First-principles data

LaScS2 in R-3m, No. 166, same cell size and shape as LaYS2
functional: DFT (r2SCAN)
density of states within about 0.2 eV of the Fermi energy: 0.595 states/eV per atom
mean carrier speed at the Fermi energy: 5.211 10⁵ m/s
ħω_p (directional average): 4.954 eV
free-carrier plasma energy in the ab plane: 4.715 eV
Drude plasma energy ħω_p along the c axis: 5.402 eV
ρ_0λ averaged over transport directions: 13.34 10⁻¹⁶ Ω m²

CuGaSTe in I2_12_12_1, No. 24
functional: HISS
volume per atom: 22.8 Å3/atom